[hybrid DFT (HSE06)] ScCo2SbO6 in R3: calculated minimum vertical gap between the valence and conduction bands = 3.70 eV, calculated band gap with SOC = 3.65 eV
[DFT (r2SCAN)] Ba2Zn4GaSn3 in P-4m2: calculated density = 6.48 g/cm3